DFT results

r²SCAN on HSE06 geometries run on wurtzite AlN (P63mc), Hf_Al, charge -1, spin 1, about Cs symmetry, nucleus: N with 4 Al at 1.84 to 1.91 Å, 3.53 Å from the atom with the most spin (remark: the ground state is unsure; in a test radical the isotropic part was over 25% off the all-electron value) finished: isotropic hyperfine parameter A_iso of ¹⁴N = 27.9 MHz, nitrogen-14 anisotropic hyperfine parameter (A∥ − a)/2 = 1.72 MHz
DD-PBE0 on HSE06 geometries run on h-BN (P63/mmc), B_N, at the measured lattice, charge -1, spin 1/2, about C3v symmetry, nucleus: N with 3 B at 1.44 to 1.45 Å, 4.08 Å from the atom with the most spin, mean of 3 alike finished: isotropic hyperfine parameter A_iso of ¹⁴N = 0.40 MHz, nitrogen-14 anisotropic hyperfine parameter (A∥ − a)/2 = 0.22 MHz, ¹⁴N NQCC = -0.15 MHz, net spin within the atom's Voronoi cell = 0.004 electrons